Simulation summary

At the LDA level, In7P3As4 [Imm2] shows a calculated electronic gap between occupied and empty levels of 0.021 eV.